zinc-blende ZnSe, Al replacing Zn complexed with interstitial H (Al_Zn–H_i), charge 0, C3v symmetry, local vibrational mode: the 2nd highest of 3, a bend or wag of H across its bond to Al, 2-fold degenerate by HSE06 at r2SCAN's lattice → ω_harm (64-site cell, 1 k-point) 828 cm-1
amorphous In-Ga-Zn oxide (In:Ga:Zn = 1:3:2), Ga atom (bonded to 5 O; 2.02 Å from the defect) at an O vacancy (charge +2; the missing O was bonded to 2 Ga and 1 Zn; nearest metals Ga at 2.0 Å, Zn at 2.2 Å, Ga at 2.2 Å, Ga at 2.9 Å and Ga at 2.9 Å) by r2SCAN meta-GGA (remark: not checked against measurements; a learned potential made the glass; without the cell's charged background, about 0.2 eV higher per unit of positive charge; with the core hole its sign may differ) → Ga 1s binding energy shift in the initial-state approximation, relative to the Ga mean in the pristine film 0.71 eV, defect-induced initial-state shift in the Ga 1s binding energy of the same atom 0.72 eV
thermal ALD of NbSi2 on Si-terminated NbSi2(10-12) using Nb(CH3)3Cl2 and then SiH4, doses: 10 Pa for 2 s then 100 Pa for 10 s, with 5 s purges by a mean-field microkinetic model on rev-vdW-DF2 (worse than guessing on published processes) (remark: this model missed its lab check; the model has no sink for the precursor's carbon, so any that stays limits growth; some by-products' volatility is assumed; whether it grows is reversed if a metal atom can join or leave the film with one halogen; saturation is unsure, as dense layers rebuild the surface; no growth of NbSi2, with solid SiC favoured; that may be false, as this functional puts deposition too far uphill) → net growth per cycle of niobium at a deposition temperature of 200 °C 0.00 atoms/nm², net growth per cycle of silicon at a deposition temperature of 200 °C 0.00 atoms/nm²
CH3CH(CH3)OH(ads) → CH3CH(CH2)OH(ads) + H(ads) on Me-amd-precovered (2.5 nm⁻²) Rh(111), 1.57 nm² cell, Me-amd: N,N'-dimethylacetamidinate by RPBE//rev-vdW-DF2 (remark: any barrier to entering the layer is left out) → transition-state energy relative to the gas-phase reactant 1.65 eV
interstitial O near the interface of HfO2 on Si(001), 0.9 Å into the Si from interface 2, the lower (001) face of Si against HfO2, bonded to 2 Si at charge 0, bonded to 2 Si at charge -2 by HSE06 hybrid DFT (remark: one site in one model; one charge is only metastable; its rebonding leaves an atom further out short of a bond; the defect moves or rebonds away from this site; this method missed its lab check) → ε(-1/-2) − E_VBM, Si -0.45 eV, trap level depth E_c − E_t for the -1/-2 transition, relative to E_c of silicon 1.57 eV, -1/-2 trap level above the valence band edge of amorphous HfO2 2.41 eV, E_C − E_t (-1/-2, a-HfO2) 3.14 eV
hexagonal NbB2 (P6/mmm, #191), vacancy-mediated W diffusion, on Nb's site, paired with a vacancy of Nb by RPBE on r2SCAN geometries (remark: not checked against measurements) → impurity–vacancy binding energy (positive if attractive) 0.16 eV
ZrSiO4 (I41/amd), P on Si's site next to P on Si's site, charge 0, Cs symmetry by RPBE at r2SCAN's lattice (remark: the structure may be metastable in r2SCAN) → average P–O bond length (4 bonds) for the defect P atom closer to its nearest O 1.552 Å, average distance to 3 neighbouring O atoms from the defect P whose closest O is further away 1.592 Å
T-phase (P42/nmc) HfO2 (112) film with 7 layers of metal ions and vacuum on both sides, indexed on a 3.6 × 3.6 × 5.2 Å cell, bare by one-shot HSE06 on r2SCAN+rVV10 orbitals and geometries (remark: this method missed its lab check; the k-mesh can miss a band edge) → ionization energy from the bulk VBM averaged over both surfaces 7.93 eV